Computed values

With PBEsol, we obtain for Cu3Au-type MnPt₃(311) surface (4.7 Å film) (remark: doubtful: the result may have an error that comes from the set-up or the analysis) a largest local magnetic moment (spin contribution) of 3.826 μ_B.

With PBEsol, we obtain for a neutral H vacancy in KSrRhH6 (F-43m) (36-atom cell) a M_tot per cell of 1 μ_B and a largest local magnetic moment (spin contribution) of 0.176 μ_B.

With r2SCAN, we obtain for Ta₃Nb₂Au (P4/mmm) a lattice parameter a of 3.354 angstrom, a unit-cell edge length c of 9.537 angstrom, a ρ of 14.33 g/cc, an average nearest-neighbor distance ⟨dNN⟩ of 2.832 angstrom and a minimum distance between any two atoms of 2.808 angstrom.

With v2-sregTM, we obtain for Cd substituting for Zn in AgCuZnGeTe4 (I-4) (1 in 5) a near-Fermi-level density of states (DOS, window half-width ≈ 0.4 eV) of 0.153 states/eV per atom.

With HSE06, we obtain for Mg₄NiO₅(100) surface (C2/m) (4.3 Å film) a largest local magnetic moment (spin contribution) of 1.396 μ_B.

Calculations on KLiCu₂Br₄ (I222) with PBEsol yield a reciprocal of the direction-averaged inverse hole effective mass of 0.998 mₑ, an isotropic shear modulus μ (Hill approximation) of 5.60 GPa, an isotropic Young's modulus in the Voigt–Reuss–Hill (VRH) scheme of 14.59 GPa, a polycrystalline Poisson's ratio ν (Hill average) of 0.303 and a vL (polycrystal) of 2.279 km/s.

Calculations on Sn_Al in γ′-Pt₃Al (1 in 8) with HSE06 yield a near-Fermi-level density of states (DOS, window half-width ≈ 0.4 eV) of 0.472 states/eV per atom.

With r2SCAN, we obtain for Cd_In (12-fold site) in DyCoIn₅ (P4/mmm) (1 in 20) a near-Fermi-level density of states (DOS, window half-width ≈ 0.4 eV) of 0.710 states/eV per atom, a spin polarisation in the vicinity of the Fermi level of -43.21 % and a largest local magnetic moment (spin contribution) of 4.696 μ_B.

With r2SCAN+rVV10, we obtain for MgIn₁₂Sn₃ (P4/mmm) a near-Fermi-level density of states (DOS, window half-width ≈ 0.4 eV) of 0.422 states/eV per atom.

Calculations on the (001) surface of Ti4O5 (I4/m) (8.3 Å film) with r2SCAN yield a near-Fermi-level density of states (DOS, window half-width ≈ 0.2 eV) of 0.394 states/eV per atom.

Calculations on Nb₆Cr₇(101̄1) surface (R3̄m) (4.2 Å film) with PBEsol yield a work function of 3.79 eV.

Calculations on Ca₃Sn₅GeP₆ (Cm) with PET-OMat-S (machine-learned potential) (remark: doubtful: it includes the strain energy of another functional's geometry) yield an alloy formation enthalpy from the R3̄m parent compounds CaGe₂P₂ and CaSn₂P₂ of 5.444 meV atom⁻¹.

Calculations on MnFe₂Ni(112̄0) surface (P3m1) (7.3 Å film) with HSE06 (remark: doubtful: it includes the strain energy of another functional's geometry) yield a specific surface energy of 1.28 J/m^2.

Calculations on V_Ru× in Zr₆RuIn (R3̄) (32-atom cell) with r2SCAN yield a mean radial shift ⟨Δr⟩ of the defect's first neighbours (negative if inward) of -0.126 angstrom and a max. displacement of host atoms of 0.134 angstrom.

With r2SCAN, we obtain for NbMo₅Pt₂ (P4̄m2) a lattice parameter a of 5.011 angstrom and a unit-cell edge length c of 5.025 angstrom.

With DD-RSH-CAM, we obtain for V_O× (site 3 of 3) in Ba₂Ta₂O₇ (C2/m) (33-atom cell) (remark: doubtful) a computed widest DOS gap near the Fermi level EF of 4.006 eV.